TiSi (titanium monosilicide) in Cmmm, (100) slab, 10.8 Å thick
functional: PBE
workfunction: 3.82 eV

Y$_2$Ni$_2$BiSb in R3m, (11$\bar{2}$0) slab, 4.5 Å thick
functional: MACE-MPA-0 (machine-learned potential)
surface energy σ: 1.06 J/m2

BiSb$_5$Te$_9$ in Cm, isolated sheet, 2-layer
functional: PBE+D3(BJ)
⟨d$_{NN}$⟩: 3.028 Å
vertical height h between the lowest and highest atoms: 17.54 Å
mean layer spacing: 10.07 Å

SiC (silicon carbide) in P6$_3$/mmc, (10$\bar{1}$0) slab, 4.9 Å thick
functional: LDA
workfunction: 5.92 eV
measured: SiC (phase not stated): work function 3.5 eV (thermionic emission)

Al$_4$N$_3$P in P3m1, C$_{N}$ center (site 3 of 3), x_C = 16.7%
functional: PBEsol
lattice parameter a: 3.258 Å
length of lattice vector c: 10.97 Å
mean dopant-site bond length (CN = 4): 1.941 Å
relative change in volume per atom: 0.939 %

Cu$_6$Zn in C2/m
functional: PBEsol
lattice parameter a: 11.09 Å
b-axis length: 2.551 Å
length of lattice vector c: 6.242 Å
mass per unit volume: 9.052 g/cc
⟨d$_{NN}$⟩: 2.533 Å
β (conventional cell): 111.8 °

PdSe$_2$ (palladium diselenide) in Pa$\bar{3}$, (010) slab, 6.3 Å thick
functional: MACE-MPA-0 (machine-learned potential)
surface energy σ: 0.17 J/m2

ordered Mo$_{0.75}$W$_{0.25}$S$_2$ in Imm2
functional: HSE06@PBE
calculated largest spacing between adjacent energy levels near the Fermi level: 1.393 eV
calculated HOMO-LUMO gap: 1.393 eV

CuPt-ordered InAs$_{0.5}$Sb$_{0.5}$, (11$\bar{2}$0) slab, 8.9 Å thick
functional: PBEsol
CBM depth below vacuum: 4.02 eV

α-quartz GeO2 in P3121, (0001) surface, 7.5 Å film
functional: PET-OMAD-S (machine-learned potential)
surface energy σ: 0.87 J/m2

beta-molybdenum monoboride, (001) slab, 10.7 Å thick
functional: LDA
DOS within ~0.2 eV of E$_F$: 0.600 states/eV per atom

rock-salt zinc(II) oxide in Fm$\bar{3}$m, (001) slab, 10.7 Å thick
functional: PBEsol
calculated energy gap: 0.74 eV
measured: bulk ZnO (P63mc): band gap 3.44 eV (0 K)

Ba$_3$Al$_2$Si$_2$ in Immm
functional: PBEsol
DOS within ~0.4 eV of E$_F$: 0.532 states/eV per atom

BeSnAs$_2$ in R3m
functional: PBE
second-order elastic constant C$_{44}$: 33.12 GPa
isotropic Poisson ratio (VRH): 0.234
longitudinal acoustic velocity (polycrystalline average): 4.670 km/s
speed of sound (shear waves, polycrystal): 2.753 km/s
elastic Debye temperature θ$_D$: 319.8 K

defect chalcopyrite CdAl2Se4 in I-4, Bi substituting for Cd, 1 in 5
functional: r²SCAN
cell spin magnetic moment: 0.998 μB
largest atomic spin magnetic moment: 0.321 μB

CoPt, slab model of the (001) surface, ~9 Å thick ({10-10} of the parent hexagonal lattice), outermost Pt replaced by Fe
functional: PBEsol
total magnetic moment per atom: 1.73 μB/atom

MgCdHgTe$_3$ in Imm2
functional: PBEsol
remark: doubtful
average high-frequency dielectric constant: 10.39
zero-frequency electronic refractive index (directional average): 3.223

ordered GaSe$_{0.5}$S$_{0.5}$ in R3m, isolated sheet, 2-layer
functional: PBE+D3(BJ)
calculated energy gap: 1.68 eV

c-boron nitride, (110) slab, 7.6 Å thick
functional: RPBE
ionization energy: 6.44 eV

RbAgF3 in I4/mcm, Cs substituting for Rb, 1 in 6
functional: PBEsol
energy of substitution: -0.09 eV

Ca4ZnO5 in I4/m, (110) surface, 10.6 Å film
functional: PET-MAD-S 1.6 (machine-learned potential)
surface energy σ: 1.27 J/m2

ordered GaP$_{0.25}$As$_{0.75}$ in Cm, (010) slab, 6.0 Å thick
functional: HSE06@PBE
CBM depth below vacuum: 4.53 eV

Ga5AlN6 in P3m1, neutral Al vacancy, 48-atom cell, from the pure elements
functional: PBEsol
remark: doubtful
E$_f$: 9.03 eV

PtPdAuIn in Pmm2, (110) surface, 9.5 Å film
functional: vdW-DF2
calculated energy gap: 0.00 eV